DFT results

| compound | case | method | remark | position of the -1/-2 charge transition level relative to the valence-band maximum of 4H-SiC [eV] |
|---|---|---|---|---|
| Si vacancy near the interface of SiO2 on 4H-SiC(11-20) | on the 4H-SiC side, 2.2 Å from interface 2, site with 4 C nearest neighbors | HISS | one site in one model; one charge is only metastable; the defect moves or rebonds away from this site; includes a wider rearrangement of the stack; the same calculation in HSE06 missed its lab check | 3.71 |